Computed values

We ran r²SCAN on cadmium metasilicate (space group Pnma, #62) and found that its crystallographic density D_x is 6.791 g cm⁻³, its mean nearest-neighbour (NN) spacing is 1.899 Å, its a is 5.078 Å, its unit-cell edge length b is 7.171 Å, its unit cell dimension c is 5.063 Å and its average Si-site bond length (6 nearest neighbors) is 1.821 Å. As measured, CdSiO3 (phase not stated) has a density of 4.928 g/cm³.

We ran r²SCAN on AlCoNi2C (space group P4/mmm, #123) and found that its crystallographic density D_x is 6.874 g cm⁻³, its mean nearest-neighbour (NN) spacing is 2.018 Å, its a is 3.745 Å, its unit cell dimension c is 3.708 Å and its average Co-site bond length (2 nearest neighbors) is 1.854 Å.

When Sb2Au2Sn (space group P3m1, #156) is calculated with r²SCAN, the crystallographic density D_x is 10.06 g cm⁻³, the mean nearest-neighbour (NN) spacing is 2.851 Å, the a is 4.109 Å, the unit cell dimension c is 8.535 Å and the mean radius of the first coordination shell around the antimony site is 3.081 Å.

We ran HSE on Na2Li2TiS2O2 (space group C2/m, #12) and found that its crystallographic density D_x is 2.729 g cm⁻³, its mean nearest-neighbour (NN) spacing is 2.121 Å, its a is 11.77 Å, its unit-cell edge length b is 3.245 Å, its unit cell dimension c is 8.116 Å and its interaxial angle β in the conventional cell is 126.8 deg.

We ran r²SCAN on Y3PdMg2 (space group P4/mmm) and found that its crystallographic density D_x is 4.609 g cm⁻³, its mean nearest-neighbour (NN) spacing is 3.160 Å, its a is 3.644 Å, its unit cell dimension c is 11.44 Å and its average Mg-site bond length (14 nearest neighbors) is 3.469 Å.

When TiMoRuIr5 (space group Pmm2, #25) is calculated with r²SCAN, the crystallographic density D_x is 17.43 g cm⁻³, the mean nearest-neighbour (NN) spacing is 2.701 Å, the a is 3.849 Å, the unit-cell edge length b is 3.868 Å, the unit cell dimension c is 7.717 Å and the average Ti-site bond length (12 nearest neighbors) is 2.740 Å.

We ran r²SCAN on Ta2CrMn (space group Fm-3m, #225) and found that its crystallographic density D_x is 13.55 g cm⁻³, its mean nearest-neighbour (NN) spacing is 2.652 Å, its a is 6.125 Å and its average Ta-site bond length (8 nearest neighbors) is 2.652 Å.

When YPd4Cu2Al (space group R-3m) is calculated with r²SCAN, the crystallographic density D_x is 9.021 g cm⁻³, the mean nearest-neighbour (NN) spacing is 2.571 Å, the a is 4.368 Å, the unit cell dimension c is 22.35 Å and the average Al-site bond length (8 nearest neighbors) is 2.590 Å.

When MgCuS2 (space group P3m1, #156) is calculated with GGA-PBEsol, the crystallographic density D_x is 3.211 g cm⁻³, the mean nearest-neighbour (NN) spacing is 2.301 Å, the a is 3.783 Å, the unit cell dimension c is 6.343 Å and the average Cu-site bond length (4 nearest neighbors) is 2.277 Å.

When Zr3Fe8Zn (space group R3m, #160) (AFM, alternating (11-20) planes) is calculated with GGA-PBEsol, the crystallographic density D_x is 8.424 g cm⁻³ and the mean nearest-neighbour (NN) spacing is 2.496 Å.

We ran GGA-PBEsol on lithium gallium disulfide (space group P-4m2, #115) and found that its crystallographic density D_x is 2.945 g cm⁻³ and its mean nearest-neighbour (NN) spacing is 2.329 Å. As measured, LiGaS2 (Pna21) has a density of 2.94 g/cm³ (calculated X-ray density).

We ran r²SCAN on TaAsSe (space group Immm) and found that its crystallographic density D_x is 9.783 g cm⁻³, its mean nearest-neighbour (NN) spacing is 2.647 Å, its a is 3.591 Å, its unit-cell edge length b is 5.181 Å, its unit cell dimension c is 12.22 Å and its average Se-site bond length (4 nearest neighbors) is 2.764 Å.

We ran r²SCAN on Zr3TiBi4 (space group P3m1) and found that its crystallographic density D_x is 9.249 g cm⁻³, its mean nearest-neighbour (NN) spacing is 2.927 Å, its a is 4.200 Å, its unit cell dimension c is 13.60 Å and its average Bi-site bond length (6 nearest neighbors) is 2.963 Å.

We ran rVV10 on C3H12AlN (space group R3m, #160) and found that its crystallographic density D_x is 0.946 g cm⁻³, its mean nearest-neighbour (NN) spacing is 1.241 Å, its unit cell dimension c is 6.540 Å and its average Al-site bond length (3 nearest neighbors) is 1.607 Å.

When Sn2C3 (space group Imm2, #44) is calculated with r2SCAN+rVV10, the crystallographic density D_x is 6.715 g cm⁻³, the mean nearest-neighbour (NN) spacing is 1.987 Å, the a is 2.950 Å, the unit-cell edge length b is 2.956 Å, the unit cell dimension c is 31.02 Å and the mean radius of the first coordination shell around the tin site is 2.541 Å.

We ran rev-vdW-DF2 on CdSn3O4 (space group P4mm, #99) and found that its crystallographic density D_x is 6.127 g cm⁻³, its mean nearest-neighbour (NN) spacing is 2.230 Å, its a is 3.920 Å, its unit cell dimension c is 9.393 Å and its average Cd-site bond length (4 nearest neighbors) is 2.206 Å.

When Ba6MgZn2In3 (space group Immm, #71) is calculated with r²SCAN, the crystallographic density D_x is 4.879 g cm⁻³, the mean nearest-neighbour (NN) spacing is 3.604 Å and the average Mg-site bond length (8 nearest neighbors) is 3.738 Å.

When BaSrCuP2 (space group Cmc21, #36) is calculated with r²SCAN, the crystallographic density D_x is 4.276 g cm⁻³, the mean nearest-neighbour (NN) spacing is 2.638 Å, the a is 4.141 Å, the unit-cell edge length b is 17.63 Å, the unit cell dimension c is 7.458 Å and the average Cu-site bond length (4 nearest neighbors) is 2.553 Å.

When Zr3CO (space group R-3, #148) is calculated with r²SCAN, the crystallographic density D_x is 6.718 g cm⁻³, the mean nearest-neighbour (NN) spacing is 2.278 Å, the a is 5.702 Å, the unit cell dimension c is 15.89 Å and the average C-site bond length (6 nearest neighbors) is 2.291 Å.

We ran r²SCAN on TaTi3Al8 (space group Cm, #8) and found that its crystallographic density D_x is 4.751 g cm⁻³, its mean nearest-neighbour (NN) spacing is 2.714 Å, its a is 7.813 Å, its unit-cell edge length b is 7.976 Å, its unit cell dimension c is 6.369 Å and its interaxial angle β in the conventional cell is 107.8 deg.

When HgMnSeTe (space group P3m1, #156) is calculated with r²SCAN, the crystallographic density D_x is 6.238 g cm⁻³, the mean nearest-neighbour (NN) spacing is 2.689 Å, the a is 4.435 Å, the unit cell dimension c is 14.45 Å and the average Mn-site bond length (4 nearest neighbors) is 2.702 Å.

When YNiAu4 (space group F-43m, #216) is calculated with r²SCAN, the crystallographic density D_x is 13.76 g cm⁻³, the mean nearest-neighbour (NN) spacing is 2.861 Å, the a is 7.672 Å and the average Ni-site bond length (16 nearest neighbors) is 3.215 Å.

We ran r²SCAN on AgCu4CoSn2 (space group Pmm2) and found that its crystallographic density D_x is 9.153 g cm⁻³, its mean nearest-neighbour (NN) spacing is 2.632 Å, its a is 4.303 Å, its unit-cell edge length b is 5.688 Å, its unit cell dimension c is 4.880 Å and its average Co-site bond length (12 nearest neighbors) is 2.722 Å.

When BiNi2GaO6 (space group R3, #146) is calculated with r²SCAN, the crystallographic density D_x is 7.709 g cm⁻³, the mean nearest-neighbour (NN) spacing is 1.957 Å, the a is 5.151 Å, the unit cell dimension c is 13.84 Å and the average Bi-site bond length (6 nearest neighbors) is 2.347 Å.